Computed values

Formula  Symmetry  Case  Theory  Largest host-atom relaxation distance [Å]
BaS2  C2/c  neutral Li(i) defect, 24 atoms/cell  DFT (PBE)  0.350
ordered Al0.75In0.25P0.25As0.75  Pm  neutral P(i) defect, 32 atoms/cell  DFT (PBEsol)  1.145
ordered WS0.25Se1.75  P3m1  neutral S(i) defect, 36 atoms/cell  PBE+D3(BJ)  1.459
wurtzite AlN  P63mc  neutral O interstitial, 36-atom cell  r2SCAN meta-GGA  0.555
ScInGa2O6  P-3m1  neutral Sc(i) defect, 30 atoms/cell  DFT (PBEsol)  0.408
rucklidgeite (PbBi2Te4)  -  neutral Cu(i) defect, 28 atoms/cell  rev-vdW-DF2  0.335
α-GaN  -  neutral H(i) defect, 36 atoms/cell  DFT (PBE)  0.544
Sn4As3  R-3m  neutral Sn interstitial, 28-atom cell  r2SCAN meta-GGA  1.646